First-principles data

Q: What does PBEsol give for Al diffusion along the Σ7 (21-30)[0001] symmetric tilt grain boundary in hcp Ru (remark: the same calculation in r2SCAN missed its lab check)?
A: The Al_Ru–V_Ru pair migration barrier along [4$\bar{5}$10] is 2.72 eV and the Al interstitial/interstitialcy migration energy, [0001] direction is 1.10 eV.